DFT results

According to HSE06 hybrid DFT, a (010)-oriented surface of ordered Ga0.25Al0.75P0.5Sb0.5 (Cm) (thickness t = 8.2 Å) has a surface energy of 0.66 J m-2.
At the r2SCAN meta-GGA level, the (100) surface of Pu2Ni2Sn (P4/mbm) (3.5 Å film) (remark: not the ground state) shows a surface energy of 1.24 J m-2.
According to r2SCAN meta-GGA, the (100) surface of HfTi2N (Cmmm) (9.1 Å film) has a D(E) averaged from about 0.2 eV below to about 0.2 eV above EF of 0.743 states/eV per atom.
At the HSE06 hybrid DFT level, a neutral aluminum-on-molybdenum antisite defect (next to 9 Al and 3 Ni) in Mo2NiAl9 (P1) (36 atoms/cell) shows a D(E) averaged from about 0.4 eV below to about 0.4 eV above EF of 0.217 states/eV per atom.
According to r2SCAN meta-GGA, BeAg2SiTeSe3 (P1) has a 50th-percentile optical transition energy of 5.050 eV and a mixing enthalpy with respect to I-4 BeAg2SiTe4 and I-4 BeAg2SiSe4 of 10.55 meV/atom.
According to vdW-DF3-opt1, a neutral tellurium monovacancy (site 4 of 7) in ordered ZnSe0.125Te0.875 (P3m1) (supercell size: 48 atoms, reference: pure elements) (remark: doubtful: it includes the strain energy of another functional's geometry) has a defect formation energy of 3.13 eV.
At the r2SCAN+D3(BJ) level, an arsenic dopant on a sulfur site (site 1 of 4) in ordered In0.75Ga0.25Se0.5S0.5 (Pm) (site fraction 1/8) shows a substitution energy E_sub of 1.87 eV.
At the rev-vdW-DF2 level, a (0001)-oriented surface of Ti3Nb2Al2 (R-3m) (thickness t = 13.3 Å) shows a work function of 3.38 eV.